1. a-GaZnO (Ga:Zn = 2:1), Ga atom (bonded to 4 O at 1.80 to 1.87 Å), defect-free, quenched sample 5: r²SCAN (remark: such values missed their lab check; a learned potential made the glass) quadrupole interaction constant C_Q of the ⁷¹Ga nucleus -14.2 MHz, EFG asymmetry parameter η 0.62